Calculations on La2Au4InSi3 in P-4m2 with r²SCAN yield an interband imaginary permittivity ε″ at 3 eV of 14 and an interband imaginary permittivity ε″ at 5 eV of 7.9.